DFT results

CH2N* on Al/Co-terminated CoAl(110) was studied in RPBE//rev-vdW-DF2 (remark: the same calculation in rev-vdW-DF2 missed its lab check), where its formation energy (against CH4(g), NH3(g) and H2(g)) equals 1.38 eV.
Within RPBE//rev-vdW-DF2, CH3C(O)CO adsorbed on Cu(111) (remark: the same calculation in rev-vdW-DF2 missed its lab check) is found to have a formation energy (against CH4(g), H2O(g) and H2(g)) of 5.95 eV.